Simulation summary

* C14H8N6S2 (No. 2): r²SCAN+rVV10 shifted to the HSE06 gap onset of direct absorption at 1 per μm 3.54 eV, calculated onset above band gap 0.06 eV, onset of direct absorption at 10 per μm 3.71 eV, direct absorption at 589 nm 0.00 per μm, efficiency of an ideal solar cell 0.5 μm thick by direct absorption 1.1 %
* silver manganese vanadium oxide (Ag2Mn3V3O12) (No. 15): r²SCAN+U shifted to the HSE06 gap calculated onset above band gap 0.05 eV, onset of direct absorption at 10 per μm 1.50 eV, direct absorption at 589 nm 5.2 per μm, efficiency of an ideal solar cell 0.5 μm thick by direct absorption 31.1 %
* titanium nickel antimonide (Ti4NiSb2) (No. 140): r2SCAN volume 19 Å³ per atom
* cesium rubidium hydride (CsRb2H3) (No. 164): r²SCAN+rVV10 electrons per atom (filled shells, Cs 5p) 6.0, band centre from the valence band top (filled shells, Cs 5p) -8.38 eV, electrons per atom (filled shells, Rb 4p) 6.0, band centre from the valence band top (filled shells, Rb 4p) -10.62 eV, electrons per atom (filled shells, H 1s) 1.6, band centre from the valence band top (filled shells, H 1s) -0.59 eV
* Ba10Bi3Sb3 (P-62m), 121Sb Mössbauer spectrum: r²SCAN+rVV10 isomer shift against InSb (Sb) 1.04 mm/s, quadrupole coupling (Sb) -3.02 mm/s, field gradient Vzz (Sb) 6.88 ×10²¹ V/m², field gradient's asymmetry (Sb) 0.34
* cesium rubidium protactinium selenide (Cs2RbPaSe4) (No. 10): r²SCAN+SOC r2SCAN gap with the coupling 1.09 eV
* Nb6RuIr5 intermetallic (No. 12): r2SCAN mean interband ε2 from 800 to 2500 nm 20
* Ti4RhIr intermetallic (No. 12): r2SCAN permittivity at 633 nm (ε1) 8.0, permittivity at 633 nm (ε2) 34
* rubidium yttrium indium chloride (RbYIn2Cl6) (No. 146): r²SCAN+rVV10 electron density of states mass 3.3 m_e, effective density of conduction states at 300 K 1.5e+20 per cm³, distance to the next conduction band 0.26 eV, hole mass 3.4 m_e, hole density of states mass 3.5 m_e, effective density of valence states at 300 K 1.7e+20 per cm³
* zinc gallium chromium selenide (ZnGaCr4Se8) (No. 216): r2SCAN band centre from the Fermi level (filled shells, Cr 3d) -2.99 eV, electrons per atom (filled shells, Se 4p) 4.7, band centre from the Fermi level (filled shells, Se 4p) -3.91 eV
* YAs2O4Cl (No. 90): r2SCAN hole mass (in the ab plane) 2.5 m_e, hole mass (along c) 3.4 m_e
* silver platinum oxide (Ag2Pt2O7) (No. 227): r2SCAN net spin moment (with spin-orbit coupling) 0.89 μB per formula unit
* cerium telluride (CeTe2) (No. 129): r²SCAN+rVV10 states at the Fermi level 0.22 per eV per atom
* SrRh4Zn8 intermetallic (No. 139): r2SCAN unscreened plasma energy of free electrons 5.09 eV, least unscreened plasma energy over polarisations 3.56 eV, lowest plasmon 12.99 eV, plasmonic quality −ε1/ε2 at 633 nm 0.31, sunlight absorbed by an opaque piece 38 %, daylight through a 10 nm film 36 %
* BaSrGaAl intermetallic (No. 38): r2SCAN unscreened plasma energy of free electrons 2.53 eV, least unscreened plasma energy over polarisations 1.68 eV, lowest plasmon 9.61 eV, sunlight absorbed by an opaque piece 54 %, daylight through a 10 nm film 40 %, width of hyperbolic range 0.00 eV
* lanthanum palladium silicide (La3Pd3Si) (No. 12): r2SCAN nearest neighbours (Pd–Si) 2.42 Å, nearest neighbours (Pd–Pd) 2.90 Å, nearest neighbours (La–Pd) 3.07 Å, nearest neighbours (La–Si) 3.10 Å
* Sm2Be2GeO7 (No. 113): HSE06 (remark: 4f levels left out) calculated band gap 6.3 eV
* SrMg2(PO4)2 (No. 147): r²SCAN shifted to the HSE06 gap onset of direct absorption at 1 per μm 7.62 eV, calculated onset above band gap 0.93 eV, onset of direct absorption at 10 per μm 8.51 eV, direct absorption at 589 nm 0.00 per μm, efficiency of an ideal solar cell 0.5 μm thick by direct absorption 0.0 %
* Ni2Rh2Zn3 intermetallic (No. 12): r2SCAN mean Bader basin volume (Ni) 11.7 Å³, mean Bader basin volume (Rh) 16.0 Å³, mean Bader basin volume (Zn) 10.9 Å³
* mercury chromium neptunium oxide (HgCrNpO6) (No. 15): r2SCAN calculated least direct gap 0.40 eV, calculated band gap with spin-orbit coupling 0.15 eV
* scandium rhodium germanide (ScRh2Ge) (No. 63): r2SCAN formation energy -0.9 eV per atom
* Sc6GaTe5 (C2/m): r²SCAN+rVV10 shear modulus 39.9 GPa, Young's modulus 99.9 GPa, Poisson ratio 0.25, density 5.49 g/cm³, hydrostatic bulk modulus 66.9 GPa, universal anisotropy index 0.69
* TaCu4Zn5 intermetallic (No. 123): r2SCAN permittivity at 633 nm (ε1) -9.0, permittivity at 633 nm (ε2) 8.6
* C3H3N7O3 (No. 2): r²SCAN+rVV10 bulk over shear modulus 1.89, longitudinal sound speed 3.90 km/s, transverse sound speed 2.17 km/s, mean sound speed 2.42 km/s, Debye temperature 329 K, minimum lattice thermal conductivity 0.96 W/(m K)